DFT results

Task: estimate the DD-r2SCAN result for the (V_O–Mg_Zn) defect complex in monoclinic InGaZnO₄ (IGZO) (P2/m) (cation-ordered model, O sublattice site surrounded by 3 In + 1 Zn at 2.12 Å on average, spin moment 1 μB at charge +1 and 0 μB at charge 0, higher-energy local minimum at charge 0) (remark: one charge is never the lowest (negative U); the pair isn't bound at some charges; such barriers missed their lab check, and real ones can be far lower).
Answer: electron capture barrier Eb (classical, CCD, initial charge state q = +1) 0.00 eV, electron capture barrier from Marcus theory (initial charge state +1) 0.00 eV, Eb,p (classical, CC diagram, q = 0 before capture) 1.27 eV and hole capture barrier from Marcus theory (initial charge state 0) 1.36 eV